Simulation summary

Sr2CaF6 [P-3m1], neutral Ca vacancy, 36-atom cell by DFT (LDA) → net spin moment of the cell 2 μB, largest spin moment on one atom 0.172 μB